First-principles data

We ran B3LYP-D4/C-PCM with no outer waters on the aqueous species Fe(NH3)(H2O)5³⁺ (octahedral structure, 2S + 1 = 6) and found that its O-H bond length of the most positive H is 0.974 Å, its zero-point energy is 424.4 kJ/mol and its coordination number of Fe is 6.
When [Si(C6H6O7)(OH)3]⁻(aq) (trigonal bipyramidal, singlet, ligand bound by 1 alcohol O and 1 carboxyl O, protonated at carboxyl O ×2; ligand, in any protonation state: citrate) is calculated with B3LYP-D4/C-PCM with no outer waters, the O-H bond length of the most positive H is 0.976 Å, the zero-point energy is 461.8 kJ/mol and the coordination number of Si is 5.
When the aqueous species TiF2(H2O)4²⁺ (S = 0 state in an octahedral environment) is calculated with B3LYP-D4/C-PCM with no outer waters, the O-H bond length of the most positive H is 0.976 Å, the zero-point energy is 273.3 kJ/mol and the coordination number of Ti is 6.
We ran B3LYP-D4/C-PCM with no outer waters on the aqueous species Y(NH3)(OH)(H2O)6²⁺ (trigonal dodecahedral, S = 0) and found that its O-H bond length of the most positive H is 0.971 Å, its zero-point energy is 507.4 kJ/mol and its coordination number of Y is 8.
We ran B3LYP-D4/C-PCM with no outer waters on [Au(C6H5N3)(H2O)]+ (solvent: water) (linear, singlet, ligand bound by 1 ring N, protonated at ring N; ligand, in any protonation state: benzotriazole) and found that its O-H bond length of the most positive H is 0.975 Å, its zero-point energy is 352.1 kJ/mol and its coordination number of Au is 2.
When aqueous [MoO3(C2H4NO2)(H2O)]⁻ (distorted octahedral, singlet, ligand bound by 1 amine N and 1 carboxyl O; ligand, in any protonation state: glycinate) is calculated with B3LYP-D4/C-PCM with no outer waters, the O-H bond length of the most positive H is 0.970 Å, the zero-point energy is 274.0 kJ/mol and the coordination number of Mo is 6.
When the aqueous [IrCl5(H2O)]²⁻ ion (S = 0 state in an octahedral environment) is calculated with B3LYP-D4/C-PCM with no outer waters, the O-H bond length of the most positive H is 0.976 Å, the zero-point energy is 81.5 kJ/mol and the coordination number of Ir is 6.
When the solute C6H6O in liquid H2O (singlet; ligand, in any protonation state: phenolate) is calculated with B3LYP-D4/C-PCM with no outer waters, the O-H bond length of the most positive H is 0.970 Å and the zero-point energy is 273.9 kJ/mol.
We ran B3LYP-D4/C-PCM with no outer waters on [MoO2(C2H2O3)(OH)(H2O)]⁻(aq) (distorted octahedral, singlet, ligand bound by 1 alcohol O and 1 carboxyl O; ligand, in any protonation state: glycolate) and found that its O-H bond length of the most positive H is 0.970 Å, its zero-point energy is 232.1 kJ/mol and its coordination number of Mo is 6.
When aqueous [Ni(NO3)2(H2O)4] (octahedral, triplet, ligand bound by 2 O; ligand, in any protonation state: nitrate) is calculated with B3LYP-D4/C-PCM with no outer waters, the O-H bond length of the most positive H is 0.971 Å, the zero-point energy is 346.5 kJ/mol and the coordination number of Ni is 6.
When the aqueous species Ru(C3H3NS)(H2O)5³⁺ (octahedral, doublet, ligand bound by 1 ring N; ligand, in any protonation state: thiazole) is calculated with B3LYP-D4/C-PCM with no outer waters, the O-H bond length of the most positive H is 0.975 Å, the zero-point energy is 492.2 kJ/mol and the coordination number of Ru is 6.
We ran B3LYP-D4/C-PCM with no outer waters on aqueous [Cu(C3H3O4)(H2O)4]⁺ (square pyramidal, doublet, ligand bound by 1 carboxyl O, protonated at carboxyl O; ligand, in any protonation state: malonate) and found that its O-H bond length of the most positive H is 0.972 Å, its zero-point energy is 436.9 kJ/mol and its coordination number of Cu is 5.
We ran B3LYP-D4/C-PCM with no outer waters on aqueous [RuF(H2O)5]³⁺ (octahedral, triplet) and found that its O-H bond length of the most positive H is 0.978 Å, its zero-point energy is 355.6 kJ/mol and its coordination number of Ru is 6.
When [La(OH)2(H2O)5]+ (solvent: water) (distorted pentagonal bipyramidal, singlet) is calculated with B3LYP-D4/C-PCM with no outer waters, the O-H bond length of the most positive H is 0.970 Å, the zero-point energy is 363.8 kJ/mol and the coordination number of La is 7.
When aqueous [Ni(C6H4N3)(H2O)5]⁺ (octahedral, triplet, ligand bound by 1 ring N; ligand, in any protonation state: benzotriazole) is calculated with B3LYP-D4/C-PCM with no outer waters, the O-H bond length of the most positive H is 0.971 Å, the zero-point energy is 579.3 kJ/mol and the coordination number of Ni is 6.
When the aqueous species Hf(H3SiO4)(OH)(H2O)5²⁺ (distorted pentagonal bipyramidal, singlet, ligand bound by 1 O, protonated at O ×3; ligand, in any protonation state: silicate) is calculated with B3LYP-D4/C-PCM with no outer waters, the O-H bond length of the most positive H is 0.972 Å, the zero-point energy is 482.1 kJ/mol and the coordination number of Hf is 7.
We ran B3LYP-D4/C-PCM with no outer waters on [Al(C5H7O2)2(H2O)2]+ (solvent: water) (octahedral, singlet, ligand bound by 4 carbonyl O; ligand, in any protonation state: acetylacetonate) and found that its O-H bond length of the most positive H is 0.972 Å, its zero-point energy is 725.0 kJ/mol and its coordination number of Al is 6.
When [GeCl(OH)4]⁻(aq) (trigonal bipyramidal, S = 0) is calculated with B3LYP-D4/C-PCM with no outer waters, the O-H bond length of the most positive H is 0.972 Å, the zero-point energy is 145.3 kJ/mol and the coordination number of Ge is 5.
When the aqueous [LaF4(OH)]²⁻ ion (trigonal bipyramidal, S = 0) is calculated with B3LYP-D4/C-PCM with no outer waters, the O-H bond length of the most positive H is 0.968 Å, the zero-point energy is 37.8 kJ/mol and the coordination number of La is 5.
We ran B3LYP-D4/C-PCM with no outer waters on aqueous HP2O7³⁻ (singlet, protonated at phosphoryl O; ligand, in any protonation state: pyrophosphate) and found that its O-H bond length of the most positive H is 0.971 Å and its zero-point energy is 102.8 kJ/mol.
When aqueous [MoF6(H2O)] (capped trigonal prismatic, singlet) is calculated with B3LYP-D4/C-PCM with no outer waters, the O-H bond length of the most positive H is 0.976 Å, the zero-point energy is 105.4 kJ/mol and the coordination number of Mo is 7.
We ran B3LYP-D4/C-PCM with no outer waters on [SnF2(OH)]⁻(aq) (trigonal pyramid, spin singlet) and found that its O-H bond length of the most positive H is 0.970 Å, its zero-point energy is 37.9 kJ/mol and its coordination number of Sn is 3.
When aqueous [Fe(C2O4)2(H2O)2]⁻ (octahedral, sextet, ligand bound by 4 carboxyl O; ligand, in any protonation state: oxalate) is calculated with B3LYP-D4/C-PCM with no outer waters, the O-H bond length of the most positive H is 0.972 Å, the zero-point energy is 266.9 kJ/mol and the coordination number of Fe is 6.
We ran B3LYP-D4/C-PCM with no outer waters on [Sr(H2PO4)(H2O)7]+ (solvent: water) (square antiprismatic, singlet, ligand bound by 1 phosphoryl O, protonated at phosphoryl O ×2; ligand, in any protonation state: phosphate) and found that its O-H bond length of the most positive H is 0.972 Å, its zero-point energy is 532.3 kJ/mol and its coordination number of Sr is 8.
We ran B3LYP-D4/C-PCM with no outer waters on the water-solvated [Co(HO2)(O2)(H2O)4] complex (octahedral, quintet, ligand bound by 2 O, protonated at O; ligand, in any protonation state: peroxide) (remark: a ligand is largely a radical, so the oxidation state is only formal) and found that its O-H bond length of the most positive H is 0.971 Å, its zero-point energy is 313.2 kJ/mol and its coordination number of Co is 6.
When aqueous [MoO2F3(OH)]³⁻ (distorted octahedral, doublet) is calculated with B3LYP-D4/C-PCM with no outer waters, the O-H bond length of the most positive H is 0.969 Å, the zero-point energy is 58.8 kJ/mol and the coordination number of Mo is 6.
We ran B3LYP-D4/C-PCM with no outer waters on the aqueous species Cr(C2H8N2)(H2O)4³⁺ (octahedral, quartet, ligand bound by 2 amine N; ligand, in any protonation state: ethylenediamine) and found that its O-H bond length of the most positive H is 0.974 Å, its zero-point energy is 573.8 kJ/mol and its coordination number of Cr is 6.
We ran B3LYP-D4/C-PCM with no outer waters on aqueous [Sc(HO2)3(H2O)3] (distorted dodecahedral, singlet, ligand bound by 3 O and 2 OH, protonated at O and coordinated O ×2; ligand, in any protonation state: peroxide) and found that its O-H bond length of the most positive H is 0.970 Å, its zero-point energy is 325.8 kJ/mol and its coordination number of Sc is 8.
When aqueous [As(HPO4)(OH)2]⁻ (trigonal pyramidal, singlet, ligand bound by 1 phosphoryl O, protonated at phosphoryl O; ligand, in any protonation state: phosphate) is calculated with B3LYP-D4/C-PCM with no outer waters, the O-H bond length of the most positive H is 0.973 Å, the zero-point energy is 145.2 kJ/mol and the coordination number of As is 3.
When [VO(O2)2(H2O)]⁻(aq) (roughly pentagonal pyramidal, singlet, ligand bound by 4 O; ligand, in any protonation state: peroxide) is calculated with B3LYP-D4/C-PCM with no outer waters, the O-H bond length of the most positive H is 0.972 Å, the zero-point energy is 105.1 kJ/mol and the coordination number of V is 6.
We ran B3LYP-D4/C-PCM with no outer waters on the aqueous species Bi(H3SiO4)(H2O)7²⁺ (dodecahedral, singlet, ligand bound by 1 O, protonated at O ×3; ligand, in any protonation state: silicate) and found that its O-H bond length of the most positive H is 0.972 Å, its zero-point energy is 567.6 kJ/mol and its coordination number of Bi is 8.
We ran B3LYP-D4/C-PCM with no outer waters on the aqueous species Ru(CH4N2O)(H2O)5³⁺ (octahedral, doublet, ligand bound by 1 carbonyl O; ligand, in any protonation state: urea) and found that its O-H bond length of the most positive H is 0.975 Å, its zero-point energy is 511.5 kJ/mol and its coordination number of Ru is 6.